compound, symmetry, functional, result, measured
A15 Fe, -, mTASK, DOS near E_F (about ±0.2 eV) 0.705 states/eV per atom; spin polarization near the Fermi level -67.39 %; maximum local spin moment 2.912 μ_B, "Fe (fcc, Fm-3m): ordered moment 0.7 μB (for Fe, metastable fcc phase)"
LaHBrI, "R3m, no. 160", LAK, theoretical energy gap 3.91 eV, -